DFT results

Compound, Case, Functional, Remark, ⁶⁷Zn quadrupole coupling constant (C_Q) [MHz], Electric-field-gradient (EFG) asymmetry η
amorphous indium-zinc oxide (1:5 In:Zn), "Zn atom (bonded to 5 O; 3.43 Å from the defect) at interstitial H (charge -1; as a hydroxyl; nearest metals Zn at 2.4 Å, Zn at 2.6 Å, Zn at 2.7 Å, Zn at 2.9 Å and Zn at 3.0 Å)", DFT (r2SCAN), "such values missed their lab check; a learned potential made the glass; it may ionize in a larger cell; metals trap two of the electrons, and in HSE06 such forms are almost never as stable as charge +1", 10.8, 0.85